{"formula": "P4mm BaTiO3(110) (distorted by relaxation) deposited on single-layer WSe2", "xc": "r2SCAN+rVV10", "remark": "this method missed its lab check", "electronic contribution to the film material's bulk dielectric constant along the normal": 5.81}